Computed values

1. dissociative electron capture by gaseous MoF5(OH) to give MoF4(OH) + F⁻: CCSD(T)//ωB97X-D3(BJ) (remark: not checked against measurements; some of this molecule's thresholds have a large triples correction) 0 K thermochemical limit for the reaction 0.13 eV